Calculated properties

* interstitial H in amorphous InGaZnO4 of low density (4.75 g/cm³), 168-atom sample no. 1, Fermi level at the conduction band minimum, against ½H2: DFT-r2SCAN (remark: a learned potential made the glass; the activation energy is too high, to judge by measurements) formation plus migration energy for long-range diffusion, from the lowest-energy site, charge state +1 0.31 eV